Within RPBE//r²SCAN+rVV10, the reaction F(g) → F(surface) on clean Nb(110) surface after uptake of 4.3 F atoms/nm² (in-plane supercell area: 0.92 nm2) (remark: r2SCAN+rVV10 missed its lab check) is found to have a mean energy of reaction for building up this coverage from zero of -5.36 eV.